Task: estimate the SevenNet-0 (machine-learned potential) result for LuFCl<sub>2</sub> in C2/c, no. 15.
Answer: compression modulus 60 GPa

Task: estimate the PBEsol result for MgZn3Se2Te2 in Amm2.
Answer: compression modulus 52 GPa

Task: estimate the MACE-MPA-0 (machine-learned potential) result for Mo3Ni in Pm-3n.
Answer: compression modulus 279 GPa

Task: estimate the PET-MAD-S 1.6 (machine-learned potential) result for Ba2RhTaO6 in Fm-3m.
Answer: compression modulus 167 GPa